V_In^0 (site 1 of 2) in Al2InSb3 (space group No. 6) (24-atom host supercell, chemical potentials taken from the elemental phases) was studied in DFT-r2SCAN, where its formation energy equals 2.8 eV.
Within DFT-HSE06, Bi_Sb in AgBaSbSe3 (space group No. 11) (1-in-4 replacement) is found to have a calculated widest gap near the Fermi level of 1.329 eV and a calculated gap between filled and empty levels of 1.329 eV.
Within HLE16, N_S (next to 1 Ge) in melilite-type ZnSr2Ge2OS6 (1-in-12 replacement) is found to have a net spin moment of the cell of 0.998 μB and a largest spin moment on one atom of 0.724 μB.
Within DFT-PBEsol, the Zn4Zr5Sc(110) surface (space group No. 123) (4.6 Å thick film) is found to have a density of states within about 0.2 eV of the Fermi level of 1.544 states/eV per atom.
Within DFT-HSE06, PdScY (space group No. 189) is found to have a calculated band gap of 0.0 eV.
ordered Ta1.5Nb0.5Mn (space group No. 123) was studied in DFT-HSE06, where its density of states within about 0.2 eV of the Fermi level equals 0.376 states/eV per atom.
Pt4Cd4SiGe3 (space group No. 6) was studied in PET-OMAD-S (machine-learned potential) (remark: doubtful: it relaxed to a cell whose proportions differ from the given one's by over 8%), where its volume equals 17 Å³/atom.
The (110) surface of SrAg3Ga2 (space group C2/m) (8.2 Å film) was studied in DFT-PBEsol, where its density of states within about 0.2 eV of the Fermi level equals 0.529 states/eV per atom.
the Al3PtY3Si2(10-10) surface (space group No. 189) (11.8 Å thick film) was studied in DFT-PBEsol (remark: doubtful), where its density of states within about 0.2 eV of the Fermi level equals 0.328 states/eV per atom.
Within BEEF-vdW, the Ga2Au3Pd3(10-10) surface (space group No. 189) (18.3 Å thick film) is found to have a calculated band gap of 0.0 eV.
Within r²SCAN+D3(BJ)+SOC, Mo substituting for Al in Al6Ge5 (space group R-3c) (1 in 24) (remark: doubtful: it includes the strain energy of another functional's geometry) is found to have a substitution energy of 2.3 eV.
Within DFT (LDA), the AlIn2As3(10-10) surface (space group No. 164) (16.9 Å thick film) is found to have a work function of 4.6 eV.